Li$_{17}$N$_{18}$Zr$_{9}$ (space group P3m1)
functional: r2SCAN
modulus of rigidity (G): 109 GPa
elastic modulus: 261 GPa

SnV2Br6 (space group C2/m)
functional: r2SCAN+rVV10
modulus of rigidity (G): 8 GPa
elastic modulus: 22 GPa

monoclinic dysprosium oxide
functional: r2SCAN
modulus of rigidity (G): 71 GPa
elastic modulus: 186 GPa
expt.: Dy2O3 (Ia-3): shear modulus 65 GPa (ceramic, 298 K, extrapolated to zero porosity), Young's modulus 160 GPa (ceramic)

BaBPO5 (space group P3121)
functional: r2SCAN
modulus of rigidity (G): 47 GPa
elastic modulus: 119 GPa

C$_{16}$H$_{17}$O$_{2}$N (space group P2$_{1}$)
functional: r2SCAN+D4
modulus of rigidity (G): 6 GPa
elastic modulus: 14 GPa

Y2ZnMn4Te4O24 (space group P-1)
functional: r2SCAN+U
modulus of rigidity (G): 52 GPa
elastic modulus: 137 GPa

La$_{2}$N$_{4}$ScZr (space group Pmma)
functional: r2SCAN
modulus of rigidity (G): 106 GPa
elastic modulus: 264 GPa

AuCu3-type Pt$_{3}$Tm
functional: r2SCAN
modulus of rigidity (G): 84 GPa
elastic modulus: 221 GPa

Os$_{8}$Sc$_{3}$Sn$_{2}$Ta$_{3}$ (space group Pm$\bar{3}$m)
functional: r2SCAN+rVV10
modulus of rigidity (G): 138 GPa
elastic modulus: 350 GPa

Ca$_{2}$Te$_{3}$Tl$_{2}$ (space group R$\bar{3}$m)
functional: r2SCAN
modulus of rigidity (G): 16 GPa
elastic modulus: 39 GPa

Ga$_{3}$Ni$_{3}$Si$_{4}$ (space group Im$\bar{3}$m)
functional: r2SCAN
modulus of rigidity (G): 63 GPa
elastic modulus: 166 GPa

HfC (space group P63/mmc)
functional: r2SCAN
modulus of rigidity (G): 128 GPa
elastic modulus: 326 GPa
expt.: HfC (Fm-3m): shear modulus 193 GPa (300 K), Young's modulus 460 GPa

Ir$_{2}$Mg$_{2}$Ti (space group I4/mmm)
functional: r2SCAN
modulus of rigidity (G): 84 GPa
elastic modulus: 202 GPa

PdZrTe (space group P4/nmm)
functional: r2SCAN
modulus of rigidity (G): 22 GPa
elastic modulus: 61 GPa

Al6O (space group P3m1)
functional: r2SCAN+rVV10
modulus of rigidity (G): 56 GPa
elastic modulus: 142 GPa

BaCe$_{4}$O$_{6}$ (space group Cmcm)
functional: PBEsol
modulus of rigidity (G): 59 GPa
elastic modulus: 153 GPa

Cu$_{3}$KSr$_{2}$ThZn (space group P3m1)
functional: r2SCAN+rVV10
modulus of rigidity (G): 6 GPa
elastic modulus: 18 GPa

Na$_{13}$Nb$_{4}$O$_{17}$ (space group P$\bar{1}$)
functional: r2SCAN
modulus of rigidity (G): 51 GPa
elastic modulus: 126 GPa

I$_{3}$OPa (space group C2/m)
functional: r2SCAN+rVV10
modulus of rigidity (G): 12 GPa
elastic modulus: 30 GPa

Ag$_{4}$Al$_{3}$Mg$_{8}$Te$_{16}$Zn (space group P$\bar{4}$m2)
functional: r2SCAN
modulus of rigidity (G): 11 GPa
elastic modulus: 30 GPa

BaLu$_{2}$O$_{4}$ (space group Cmcm)
functional: r2SCAN
modulus of rigidity (G): 66 GPa
elastic modulus: 170 GPa

C$_{27}$Ta$_{26}$ (space group R$\bar{3}$m)
functional: r2SCAN
modulus of rigidity (G): 225 GPa
elastic modulus: 549 GPa

ThSiS4 (space group I41/amd)
functional: r2SCAN
modulus of rigidity (G): 26 GPa
elastic modulus: 70 GPa

ordered In$_{0.75}$Ga$_{0.25}$N (space group P6$_{3}$mc)
functional: r2SCAN+rVV10
modulus of rigidity (G): 65 GPa
elastic modulus: 172 GPa